DFT (r2SCAN) predicts that F at the (11-23)[1-100] symmetric tilt grain boundary of hcp Ru (0.83 nm² per solute atom) (remark: not checked against measurements; the host has moments that may be an artifact) has a free-surface segregation energy, ΔE_seg^FS, relative to substitutional solute in bulk Ru, for the lowest-energy site on either fracture surface (negative = segregation favored) of -5.63 eV.